{"formula": "ordered K₀.₂₅Li₁.₇₅O", "sg": "No. 215", "xc": "MACE-MPA-0 (machine-learned potential)", "remark": "doubtful: the cell and its end members may not have kept one structure", "Li₂O–K₂O mixing energy (Fm3̄m endmembers as reference) [meV/atom]": 197.9}
{"formula": "K5Li3O4", "sg": "P-43m", "xc": "TPSSh", "remark": "doubtful: it includes the strain energy of another functional's geometry", "Li₂O–K₂O mixing energy (Fm3̄m endmembers as reference) [meV/atom]": 338.5}